Computed values

Crystal & Case & Method & Remark & Arrhenius activation energy of molecular desorption at 400 °C [eV] & log10 of the pre-exponential factor for molecular desorption in s⁻¹ at 400 °C & log10 k_des (k_des in s⁻¹) for desorption of the intact molecule at 250 °C & log10 k_des (k_des in s⁻¹) for desorption of the intact molecule at 400 °C & log10 k_des (k_des in s⁻¹) for desorption of the intact molecule at 550 °C \\
\hline
bare tungsten(110) & MoOCl4 adsorbed on a full inhibitor layer of aniline (bound by aniline → C6H6N* + ½ H2; 2.7 per nm²), 1.48 nm² of surface per supercell & transition-state theory on r2SCAN+rVV10 & not checked against measurements; the inhibitors move aside, over an unknown barrier; with estimated vibrations & 3.38 & 18.0 & -14.6 & -7.3 & -2.7 \\